- HfBeSi (space group P63/mmc), r2SCAN structure: PBEsol ballistic-limit conductance per cross-sectional area, current crossing the (0001) plane 0.195 ×10¹⁵ S/m², ballistic-limit conductance per cross-sectional area, current crossing the (10-10) plane 0.185 ×10¹⁵ S/m², ballistic-limit conductance per cross-sectional area, current crossing the (11-20) plane 0.183 ×10¹⁵ S/m², ballistic-limit conductance per cross-sectional area, current crossing the (10-11) plane 0.188 ×10¹⁵ S/m²
- Hf2PdH2 (space group I4/mmm), r2SCAN structure: PBEsol ballistic-limit conductance per cross-sectional area, current crossing the (001) plane 0.830 ×10¹⁵ S/m², ballistic-limit conductance per cross-sectional area, current crossing the (100) plane 0.887 ×10¹⁵ S/m², ballistic-limit conductance per cross-sectional area, current crossing the (110) plane 0.879 ×10¹⁵ S/m², ballistic-limit conductance per cross-sectional area, current crossing the (101) plane 0.893 ×10¹⁵ S/m², ballistic-limit conductance per cross-sectional area, current crossing the (111) plane 0.888 ×10¹⁵ S/m²
- CaAuIn2 (space group Cmcm), r2SCAN structure, axes a < c < b: r2SCAN + SOC ballistic-limit conductance per cross-sectional area, current crossing the (001) plane 0.333 ×10¹⁵ S/m², ballistic-limit conductance per cross-sectional area, current crossing the (100) plane 0.399 ×10¹⁵ S/m², ballistic-limit conductance per cross-sectional area, current crossing the (010) plane 0.308 ×10¹⁵ S/m², ballistic-limit conductance per cross-sectional area, current crossing the (110) plane 0.387 ×10¹⁵ S/m², ballistic-limit conductance per cross-sectional area, current crossing the (101) plane 0.391 ×10¹⁵ S/m², ballistic-limit conductance per cross-sectional area, current crossing the (011) plane 0.337 ×10¹⁵ S/m²
- Rh5Ga2As (space group Pbam), r2SCAN structure, axes c < a < b: HSE06 ballistic-limit conductance per cross-sectional area, current crossing the (111) plane 0.425 ×10¹⁵ S/m²
- Al6Re (space group Cmcm): RPBE (remark: not checked against measurements) ballistic-limit conductance per cross-sectional area, current crossing the (111) plane 0.247 ×10¹⁵ S/m², ballistic conductance per area, mean over all planes 0.251 ×10¹⁵ S/m²
- Lu2Ni2Al (space group Immm), r2SCAN structure, axes a < b < c: r2SCAN ballistic-limit conductance per cross-sectional area, current crossing the (001) plane 0.522 ×10¹⁵ S/m², ballistic-limit conductance per cross-sectional area, current crossing the (100) plane 0.675 ×10¹⁵ S/m², ballistic-limit conductance per cross-sectional area, current crossing the (010) plane 0.355 ×10¹⁵ S/m², ballistic-limit conductance per cross-sectional area, current crossing the (110) plane 0.597 ×10¹⁵ S/m², ballistic-limit conductance per cross-sectional area, current crossing the (101) plane 0.686 ×10¹⁵ S/m², ballistic-limit conductance per cross-sectional area, current crossing the (011) plane 0.416 ×10¹⁵ S/m²
- delta-AuSn, r2SCAN structure: PBEsol ballistic-limit conductance per cross-sectional area, current crossing the (0001) plane 0.674 ×10¹⁵ S/m², ballistic-limit conductance per cross-sectional area, current crossing the (10-10) plane 0.703 ×10¹⁵ S/m², ballistic-limit conductance per cross-sectional area, current crossing the (11-20) plane 0.716 ×10¹⁵ S/m², ballistic-limit conductance per cross-sectional area, current crossing the (10-11) plane 0.674 ×10¹⁵ S/m²
- Heusler Cu2ScAl, r2SCAN structure: LAK ballistic-limit conductance per cross-sectional area, current crossing the (001) plane 0.549 ×10¹⁵ S/m², ballistic-limit conductance per cross-sectional area, current crossing the (110) plane 0.573 ×10¹⁵ S/m², ballistic-limit conductance per cross-sectional area, current crossing the (111) plane 0.611 ×10¹⁵ S/m²
- Sr3Rh8B6 (space group Fmmm), r2SCAN structure, axes a < b < c: PBEsol ballistic-limit conductance per cross-sectional area, current crossing the (111) plane 0.348 ×10¹⁵ S/m²
- Pd2Al (space group Pnma), r2SCAN structure, axes b < a < c: r2SCAN + SOC ballistic-limit conductance per cross-sectional area, current crossing the (111) plane 0.592 ×10¹⁵ S/m²
- YPd2In (space group Fm-3m), r2SCAN structure: PBEsol (remark: the lattice has imaginary phonons at 295 K in one or more functionals) ballistic-limit conductance per cross-sectional area, current crossing the (001) plane 0.670 ×10¹⁵ S/m², ballistic-limit conductance per cross-sectional area, current crossing the (110) plane 0.717 ×10¹⁵ S/m², ballistic-limit conductance per cross-sectional area, current crossing the (111) plane 0.756 ×10¹⁵ S/m²
- Sc2Rh5GaB2 (space group P4/mbm), r2SCAN structure: PBEsol ballistic-limit conductance per cross-sectional area, current crossing the (001) plane 0.344 ×10¹⁵ S/m², ballistic-limit conductance per cross-sectional area, current crossing the (100) plane 0.201 ×10¹⁵ S/m², ballistic-limit conductance per cross-sectional area, current crossing the (110) plane 0.194 ×10¹⁵ S/m², ballistic-limit conductance per cross-sectional area, current crossing the (101) plane 0.337 ×10¹⁵ S/m², ballistic-limit conductance per cross-sectional area, current crossing the (111) plane 0.329 ×10¹⁵ S/m²